DFT results

## OH-terminated amorphous HfO₂ (6.7 OH nm⁻²), inhibitor layer of 1,2,4-triazole (bound by triazole + OH* → C2H2N3* + H2O), 1.19 nm² cell
ωB97M-V//r2SCAN+rVV10 results
remark: r2SCAN+rVV10 missed its lab check on layers' densities and losses; one patch of a glass that a learned potential made
reaction energy per added molecule (from 0 to 0.8 per nm²): -0.46 eV
reaction energy per added molecule (from 0.8 to 1.7 per nm²): -0.73 eV
reaction energy per added molecule (from 1.7 to 2.5 per nm²): -0.10 eV
reaction energy per added molecule (from 2.5 to 3.3 per nm²): -0.64 eV
reaction energy per added molecule (from 3.3 to 4.2 per nm²): -0.23 eV
reaction energy per added molecule (from 4.2 to 5 per nm²): 0.69 eV

## amorphous Si₃N₄ with surface densities of 4.3 NH₂ and 4.3 NH per nm², inhibitor layer of CF3COOH (bound by CF3COOH + NH2* → C2O2F3* + NH3), 1.16 nm² cell
r2SCAN+rVV10 results
remark: this method missed its lab check on layers' densities and losses; one patch of a glass that a learned potential made; the slab has a lower form
reaction energy per added molecule (from 0 to 0.9 per nm²): -0.97 eV
reaction energy per added molecule (from 0.9 to 1.7 per nm²): -0.71 eV
reaction energy per added molecule (from 1.7 to 2.6 per nm²): -0.61 eV
reaction energy per added molecule (from 2.6 to 3.4 per nm²): -0.35 eV
reaction energy per added molecule (from 3.4 to 4.3 per nm²): -0.24 eV

## methylated amorphous SiO₂ with 2.8 × 10¹⁴ Si-CH₃/cm² and 1.4 × 10¹⁴ OH/cm² (SiOCH model), inhibitor layer of (diethylamino)trimethylsilane (bound by SiMe3(NEt2) + H* → SiC3H9* + C4H11N), 1.45 nm² cell
ωB97M-V//r2SCAN+rVV10 results
remark: r2SCAN+rVV10 missed its lab check on layers' densities and losses; another form might fill its gaps; one patch of a glass that a learned potential made; the slab may have a lower form
reaction energy per added molecule (from 0 to 0.7 per nm²): -1.06 eV
reaction energy per added molecule (from 0.7 to 1.4 per nm²): 0.11 eV

## clean TiN (100) facet, inhibitor layer of trichloro(propyl)silane (bound by Si(nPr)Cl3 → SiC3H7Cl2* + Cl*), 1.78 nm² cell
RPBE//r2SCAN+rVV10 results
remark: r2SCAN+rVV10 missed its lab check on layers' densities and losses; its electronic state is in doubt
reaction energy per added molecule (from 0 to 0.6 per nm²): -0.64 eV
reaction energy per added molecule (from 0.6 to 1.1 per nm²): -0.35 eV
reaction energy per added molecule (from 1.1 to 1.7 per nm²): -0.07 eV
reaction energy per added molecule (from 1.7 to 2.2 per nm²): 0.45 eV

## unmodified ZrO₂(1̄11) in the monoclinic phase, ordered monolayer of the amine C12H27N (R-NH2 → RNH2*, R = dodecyl)
rev-vdW-DF2 results
remark: not checked against measurements; a small difference, which magnifies errors
reaction energy per added molecule (on going from 2.25 to 4.51 per nm², negative if favourable): -1.5 eV

## OH-terminated amorphous Al₂O₃ (7.2 OH nm⁻²), inhibitor layer of butanal (bound by butanal → C4H8O*), 1.11 nm² cell
optB88-vdW//r2SCAN+rVV10 results
remark: r2SCAN+rVV10 missed its lab check on layers' densities and losses; one patch of a glass that a learned potential made; the slab has a lower form; this layer may not form
reaction energy per added molecule (from 0 to 0.9 per nm²): -0.74 eV
reaction energy per added molecule (from 0.9 to 1.8 per nm²): -0.91 eV
reaction energy per added molecule (from 1.8 to 2.7 per nm²): -0.50 eV
reaction energy per added molecule (from 2.7 to 3.6 per nm²): -0.91 eV
reaction energy per added molecule (from 3.6 to 4.5 per nm²): -1.15 eV
reaction energy per added molecule (from 4.5 to 5.4 per nm²): 0.76 eV

## bare Cu(111) surface, inhibitor layer of hexanethiol (bound by HexSH → C6H13S* + ½ H2), 1.48 nm² cell
RPBE//r2SCAN+rVV10 results
remark: r2SCAN+rVV10 missed its lab check on layers' densities and losses
reaction energy per added molecule (from 0 to 0.7 per nm²): -0.01 eV
reaction energy per added molecule (from 0.7 to 1.3 per nm²): 0.07 eV
reaction energy per added molecule (from 1.3 to 2 per nm²): 0.80 eV
reaction energy per added molecule (from 2 to 2.7 per nm²): -0.34 eV
reaction energy per added molecule (from 2.7 to 3.4 per nm²): -0.20 eV
reaction energy per added molecule (from 3.4 to 4 per nm²): 0.48 eV

## pristine W(110), ordered monolayer of the phosphonic acid C12H24F3O3P (R-PO(OH)2 → RPO3H* + ½ H2, R = 12,12,12-trifluorododecyl)
optB88-vdW on rev-vdW-DF2 geometries results
remark: not checked against measurements; a small difference, which magnifies errors
reaction energy per added molecule (on going from 3.54 to 4.04 per nm², negative if favourable): -4.3 eV
reaction energy per added molecule (on going from 4.04 to 4.72 per nm², negative if favourable): -5.5 eV

## Mo(110) with a (2×1) overlayer of 0.5 ML O in threefold hollow sites, inhibitor layer of butanethiol (bound by BuSH → C4H9S* + ½ H2), 1.82 nm² cell
rev-vdW-DF2//r2SCAN+rVV10 results
remark: r2SCAN+rVV10 missed its lab check on layers' densities and losses
reaction energy per added molecule (from 0 to 0.6 per nm²): -2.04 eV
reaction energy per added molecule (from 0.6 to 1.1 per nm²): -2.00 eV
reaction energy per added molecule (from 1.1 to 1.7 per nm²): -1.94 eV
reaction energy per added molecule (from 1.7 to 2.2 per nm²): -1.92 eV
reaction energy per added molecule (from 2.2 to 2.8 per nm²): -2.02 eV
reaction energy per added molecule (from 2.8 to 3.3 per nm²): -1.72 eV

## hydroxylated wz-ZnO(0001) slab with a bridging OH surface density of 5.6 nm⁻², inhibitor layer of butanethiol (bound by BuSH + OH* → C4H9S* + H2O), 1.44 nm² cell
HSE06-D3(BJ)//r2SCAN+rVV10 results
remark: r2SCAN+rVV10 missed its lab check on layers' densities and losses
reaction energy per added molecule (from 0 to 0.7 per nm²): -0.96 eV
reaction energy per added molecule (from 0.7 to 1.4 per nm²): -0.98 eV
reaction energy per added molecule (from 1.4 to 2.1 per nm²): -1.12 eV
reaction energy per added molecule (from 2.1 to 2.8 per nm²): -1.09 eV
reaction energy per added molecule (from 2.8 to 3.5 per nm²): -0.77 eV
reaction energy per added molecule (from 3.5 to 4.2 per nm²): -1.30 eV

## Cu2O(100) with 5.6 bridging OH per nm² (a model of copper's native oxide), inhibitor layer of butylphosphonic acid (bound by BuPO3H2 + OH* → PC4H10O3* + H2O), 1.43 nm² cell
optB88-vdW//r2SCAN+rVV10 results
remark: r2SCAN+rVV10 missed its lab check on layers' densities and losses
reaction energy per added molecule (from 4.2 to 4.9 per nm²): -0.13 eV
reaction energy per added molecule (from 4.9 to 5.6 per nm²): -1.15 eV

## bare Ru(0001) surface, inhibitor layer of benzenethiol (bound by PhSH → C6H5* + S* + ½ H2), 1.57 nm² cell
optB88-vdW//r2SCAN+rVV10 results
remark: r2SCAN+rVV10 missed its lab check on layers' densities and losses; the first product reacted further; this form may be reached only by further steps
reaction energy per added molecule (from 0 to 0.6 per nm²): -4.43 eV
reaction energy per added molecule (from 0.6 to 1.3 per nm²): -4.04 eV
reaction energy per added molecule (from 1.3 to 1.9 per nm²): -3.81 eV
reaction energy per added molecule (from 1.9 to 2.5 per nm²): -2.34 eV

## pristine Co(0001), ordered monolayer of the carboxylic acid C13H26O2 (R-COOH → RCOO* + ½ H2, R = dodecyl)
rev-vdW-DF2 results
remark: not checked against measurements; a small difference, which magnifies errors
reaction energy per added molecule (on going from 3.81 to 4.76 per nm², negative if favourable): -2.0 eV
reaction energy per added molecule (on going from 4.76 to 5.44 per nm², negative if favourable): -1.7 eV

## bare anatase TiO2(101), ordered monolayer of the thiol C11H24S (R-SH → RS* + H*, R = undecyl, H* on a surface anion)
optB88-vdW on rev-vdW-DF2 geometries results
remark: not checked against measurements; a small difference, which magnifies errors; at one density or more, protons moved, so the layer isn't quite the equation's product
reaction energy per added molecule (on going from 2.58 to 3.45 per nm², negative if favourable): -1.7 eV
reaction energy per added molecule (on going from 3.45 to 5.17 per nm², negative if favourable): -2.1 eV

## unmodified WO₃(001) in the monoclinic phase, ordered monolayer of the carboxylic acid C7H6O2 (R-COOH → RCOO* + H*, R = phenyl, H* on a surface anion)
r2SCAN+rVV10 on rev-vdW-DF2 geometries results
remark: not checked against measurements; a small difference, which magnifies errors; at one density or more, protons moved, so the layer isn't quite the equation's product
reaction energy per added molecule (on going from 1.84 to 3.69 per nm², negative if favourable): -1.8 eV

## bare Pt(111) surface, inhibitor layer of acetic acid (bound by AcOH → C2H3O2* + ½ H2), 1.67 nm² cell
r2SCAN+rVV10 results
remark: this method missed its lab check on layers' densities and losses
reaction energy per added molecule (from 4.8 to 6 per nm²): -0.54 eV
reaction energy per added molecule (from 6 to 6.6 per nm²): -0.52 eV
reaction energy per added molecule (from 6.6 to 7.2 per nm²): -0.34 eV
reaction energy per added molecule (from 7.2 to 7.8 per nm²): 1.31 eV